Simulation summary

r2SCAN+rVV10 gives Ho2Ir5B4 (space group Fmmm) a density ρ of 14.84 g/cc, an energy relative to competing phases of -33 meV/atom and a density of states at the Fermi energy of 0.27 per eV per atom.